Simulation summary

We ran r2SCAN+D3(BJ) on the (11-20) surface of rhombohedral Al4C3 (R-3m) (8.3 Å film) and found that its calculated E$_g$^dir is 1.440 eV.